Simulation summary

| compound | space group | case | theory | remark | energy of substitution [eV] |
|---|---|---|---|---|---|
| Ta5Si3 | Fmmm, orthorhombic | Mn dopant on a Si site (Mn_{Si}) (10-fold site), 1-in-12 replacement | GAM | doubtful: it includes the strain energy of another functional's geometry | 2.9 |
| Al2SiO5 | Pnnm | Te substituting for Si, 1 in 4 | HSE06 | - | 8.4 |
| Mn4CrO8 | C2/m, monoclinic | Zn dopant on a Mn site (Zn_{Mn}) (site 2 of 3), 1-in-8 replacement | r2SCAN | not the ground state | 1.0 |
| Y4SiAsS2 | P2/m, monoclinic | Ge dopant on a Si site (Ge_{Si}), 1-in-4 replacement | r2SCAN+rVV10 | - | -0.4 |
| Cd2Zn4S3Se3 | P3m1, trigonal | Sb dopant on a S site (Sb_{S}) (site 1 of 3), 1-in-12 replacement | PBEsol | - | 2.4 |
| Nb6Zn7 | R-3m, rhombohedral | In dopant on a Zn site (In_{Zn}) (6-fold site), 1-in-28 replacement | r2SCAN+D3(BJ)+SOC | doubtful: it includes the strain energy of another functional's geometry | 0.3 |
| La6In2C | Fm-3m, cubic | Zn dopant on an In site (Zn_{In}), 1-in-8 replacement | MACE-MPA-0 (machine-learned potential) | - | 1.1 |
| In4N3P | Pm | S substituting for N (site 2 of 3), 1 in 12 | r2SCAN+D3(BJ)-ATM | - | -0.9 |
| Cs3TeO3F3 | R3, rhombohedral | Cl dopant on a F site (Cl_{F}), 1-in-9 replacement | HSE06 | - | 2.0 |
| beta-Sr2SiO4 | P21/c | H substituting for O (site 3 of 4), 1 in 16 | r2SCAN | - | 6.8 |
| GaBPAs | R3m, rhombohedral | Si dopant on a Ga site (Si_{Ga}), at a (0001) biaxial strain of -1.2% (ordered structure's axes), site fraction 1/7 | PBEsol | doubtful | 0.7 |
| beta-WB | - | Re dopant on a W site (Re_{W}), 1-in-14 replacement | PBEsol | - | 0.6 |
| ordered Sn0.3Ge0.1Si0.6 | Cm, monoclinic | Bi dopant on a Si site (Bi_{Si}) (site 3 of 6), 1-in-18 replacement | r2SCAN | - | 0.5 |
| WMo2Ge3Si3 | Cm | Nb substituting for Mo (next to 6 Ge and 4 Si), 1 in 6 | SevenNet-0 (machine-learned potential) | - | 0.1 |
| Nb2FePtSn2 | Fdd2, orthorhombic | Tl dopant on a Sn site (Tl_{Sn}), 1-in-8 replacement | optB88-vdW | doubtful: it includes the strain energy of another functional's geometry | 1.7 |
| chalcopyrite ZnSiP2 | I-42d, tetragonal | Na dopant on a Zn site (Na_{Zn}), 1-in-8 replacement | WC | doubtful: it includes the strain energy of another functional's geometry | 2.0 |
| BaZn2Ga6 | P4/mmm | Li substituting for Ga (10-fold site), 1 in 24 | LDA | doubtful: it includes the strain energy of another functional's geometry | -0.9 |
| RbI3 | Pnma, orthorhombic | Cs dopant on a Rb site (Cs_{Rb}), 1-in-8 replacement | PET-OMat-S (machine-learned potential) | - | -0.2 |
| LaAl3Si | I4mm | Ge substituting for Al (5-fold site), 1 in 15 | PBEsol | - | -0.3 |
| U2PdS4 | Fdd2 | Cu substituting for Pd, 1 in 4 | SevenNet-l3i5 (machine-learned potential) | - | 0.7 |
| La7Pt2Te2 | Imm2, orthorhombic | Sr dopant on a La site (Sr_{La}) (3-fold site), 1-in-21 replacement | HSE06 | - | 0.3 |
| K2NaInAs2 | C2/c, monoclinic | P dopant on an As site (P_{As}), 1-in-8 replacement | LDA | doubtful: it includes the strain energy of another functional's geometry | 0.2 |
| Ti2InN MAX phase | - | Cd dopant on an In site (Cd_{In}), 1-in-8 replacement | r2SCAN | - | 0.2 |
| ordered Mg0.5Zn1.5SiO4 | Imm2, orthorhombic | Al dopant on a Mg site (Al_{Mg}), 1-in-4 replacement | MACE-MPA-0 (machine-learned potential) | - | 0.4 |